Simulation summary

pyrochlore Y2Ge2O7 (space group Fd-3m), N on O's site, site 48f at 0.42 0.12 0.12; r2SCAN with HSE06 band edges (remark: further charges may be stable); unpaired electron number in the q = +3 state: 0.00; unpaired electron number in the q = 0 state: 1; unpaired electron number in the q = -1 state: 0.00
WLu2O6 (space group P2_12_12_1, No. 19), F_O, at (0.09, 0.84, 0.03), Wyckoff 4a; r2SCAN with HSE06 band edges; unpaired electron number in the q = +1 state: 0.00; unpaired electron number in the q = 0 state: 1
MgAs2 (space group I4_122, No. 98), Si_As; r2SCAN with HSE06 band edges; unpaired electron number in the q = +1 state: 0.00; unpaired electron number in the q = 0 state: 1; unpaired electron number in the q = -1 state: 0.00
C9H5N3 (space group P2_1/c, No. 14), V_N, Wyckoff position 4e at (0.38, 0.04, 0.66); r2SCAN+rVV10 with HSE06 band edges; unpaired electron number in the q = +1 state: 0.00; unpaired electron number in the q = 0 state: 1; unpaired electron number in the q = -1 state: 0.00
Ac3Si2S8I (space group C2/c, No. 15), Si_S, 8f site at (0.22, 0.43, 0.41); r2SCAN+rVV10 with HSE06 band edges (remark: further charges may be stable); unpaired electron number in the q = +4 state: 0.00; unpaired electron number in the q = +2 state: 0.00; unpaired electron number in the q = +1 state: 1; unpaired electron number in the q = 0 state: 0.00; unpaired electron number in the q = -1 state: 1; unpaired electron number in the q = -2 state: 0.00
beta-Si3N4 (space group P6_3/m, No. 176), Ga_Si; r2SCAN with HSE06 band edges (remark: further charges may be stable); unpaired electron number in the q = 0 state: 1; unpaired electron number in the q = -1 state: 0.00
α-cristobalite GeO2 (space group P4_12_12, No. 92), V_O; r2SCAN with HSE06 band edges; unpaired electron number in the q = +2 state: 0.00; unpaired electron number in the q = 0 state: 0.00; unpaired electron number in the q = -1 state: 1
Mg2HgTe3 (space group Cc), Te on Hg's site; r2SCAN+rVV10 with HSE06 band edges; unpaired electron number in the q = +2 state: 0.00; unpaired electron number in the q = +1 state: 1; unpaired electron number in the q = 0 state: 0.00; unpaired electron number in the q = -1 state: 1; unpaired electron number in the q = -2 state: 0.00